Computed values

Q: What does r2SCAN+rVV10 give for Zr2SeS3 (space group R-3m)?
A: The bulk modulus is 46 GPa.

Task: estimate the r2SCAN meta-GGA result for FeRu2OsGeSi3 (space group P21).
Answer: bulk modulus 205 GPa

Q: What does r2SCAN meta-GGA give for B6 Ba2 O12 Sn1 (space group R-3)?
A: The bulk modulus is 51 GPa.

Task: estimate the r2SCAN meta-GGA result for Pb2 Rh1 (space group I4/mcm).
Answer: bulk modulus 92 GPa